Calculated properties

| Compound | Case | Theory | Remark | Bader electron transfer from the defect to the bottom electrode atoms | Defect-induced change in total Bader electron population of the top electrode's host atoms | q_Bader of the moved O [e] | Depth of the moved O beyond the electrode's interfacial metal plane [Å] |
|---|---|---|---|---|---|---|---|
| short-circuited IrO2(100)/Pca2_1-HfO2(001)/IrO2(100) heterostructure with each electrode terminated by its O plane | 8 cation planes thick, rutile IrO2 strained to fit the film, abrupt single-domain model, polarization counted from cubic fluorite, polarized from bottom to top, with one O moved from the film's outermost layer into the electrode at the top interface, one per 79 Å², neutral cell | r²SCAN+rVV10 | not checked against measurements; the electrode is strained by up to 5.1%; the film became distorted at an interface | -0.05 | 0.56 | -0.44 | 1.90 |